Calculated properties

Within r2SCAN+D4, (POCl3)2(Cl2) in P-1 is found to have a ΔEf of -1.06 eV per atom.
Within DFT (r2SCAN), FeCo2B3 in Pnma is found to have a ΔEf of -0.24 eV per atom.
tetragonal calcium copper oxychloride (Ca₂CuO₂Cl₂) in I4/mmm was studied in r2SCAN+rVV10, where its ΔEf equals -2.41 eV per atom.
monoclinic Cr(SeO₃)₂ in P2₁/c was studied in r2SCAN+rVV10, where its ΔEf equals -1.23 eV per atom.
Li2MgTiO4 in P4/nmm was studied in DFT (r2SCAN), where its ΔEf equals -2.87 eV per atom.
Within r2SCAN+U, monoclinic Li₂Mn₃GaO₈ in C2/m is found to have a ΔEf of -2.10 eV per atom.
Within DFT (r2SCAN), c-zirconium(IV) nitride is found to have a ΔEf of -1.75 eV per atom.
monoclinic Na₂LiScO₂(N₃)₂ in Cm was studied in r2SCANh, where its ΔEf equals -1.10 eV per atom.
Within DFT (r2SCAN), CuNi3O4 in Cmmm is found to have a ΔEf of -1.03 eV per atom.
Within DFT-PBE, GdBO3 in P212121 is found to have a ΔEf of -2.98 eV per atom.
monoclinic calcium superoxide (Ca(O₂)₂) in C2 was studied in DFT (r2SCAN), where its ΔEf equals -1.11 eV per atom.
Within r2SCAN+U, monoclinic CsCoCl₄ in C2/c is found to have a ΔEf of -1.24 eV per atom.
Within DFT (r2SCAN), tetragonal IrVO₄ in P-42₁m is found to have a ΔEf of -1.78 eV per atom.
Within r2SCAN+rVV10, tetragonal LaThBi in I4/mmm is found to have a ΔEf of -0.79 eV per atom.
orthorhombic Co₂AlO₄ in Imma was studied in r2SCAN+U, where its ΔEf equals -2.07 eV per atom.
BiMnO4 in I41/amd was studied in DFT (r2SCAN), where its ΔEf equals -1.48 eV per atom.
triclinic sodium tetrafluoroferrate (NaFeF₄) in P-1 was studied in r2SCAN+U, where its ΔEf equals -2.74 eV per atom.
Ta4MoSb2 in I4/mmm was studied in DFT (r2SCAN), where its ΔEf equals 0.03 eV per atom.
rhombohedral CsCrTe₂ in R-3m was studied in DFT-PBE, where its ΔEf equals -0.52 eV per atom.
Within hybrid DFT (HSE06), orthorhombic Sr₂PdO₃ in Immm is found to have a ΔEf of -2.13 eV per atom.
Within DFT (r2SCAN), hexagonal ScMnBe₄ in P6₃mc is found to have a ΔEf of -0.17 eV per atom.
monoclinic IrSCl₃ in C2 was studied in r2SCAN+rVV10, where its ΔEf equals -0.63 eV per atom.
cubic gadolinium hexaboride (GdB₆) in Pm-3m was studied in DFT (r2SCAN), where its ΔEf equals -0.49 eV per atom.
tetragonal CrB₂O₆ in I-42m was studied in DFT (r2SCAN), where its ΔEf equals -2.05 eV per atom.
Within r2SCAN+U, triclinic Ca₃Co₅O₁₀ in P1 is found to have a ΔEf of -1.89 eV per atom.
Within DFT (r2SCAN), tetragonal potassium chlorate(VII) (KClO₄) in P4₁2₁2 (spin-restricted) is found to have a ΔEf of -0.72 eV per atom. In experiments on KClO4 (Pnma), the formation enthalpy is -432.75 kJ/mol, or -0.74753 eV/atom (298 K).
Within DFT (r2SCAN), hexagonal Sc₂RhAl₃ in P6₃/mmc is found to have a ΔEf of -0.80 eV per atom.
zinc-blende manganese antimonide was studied in DFT (r2SCAN), where its ΔEf equals 0.09 eV per atom. Experimentally, MnSb (hexagonal, P63/mmc) has a formation enthalpy of -27.2 kJ/mol (298 K).
Within r2SCAN+D4, rhombohedral Si₂ClF₇ in R3m is found to have a ΔEf of -3.14 eV per atom.
orthorhombic Cs₂TiCl₄ in Cmcm was studied in DFT (r2SCAN), where its ΔEf equals -2.10 eV per atom.
Within DFT (r2SCAN), cubic TaW₂Ga in Fm-3m is found to have a ΔEf of 0.26 eV per atom.
trigonal Sc₂CICl in P3m1 was studied in r2SCAN+rVV10, where its ΔEf equals -1.47 eV per atom.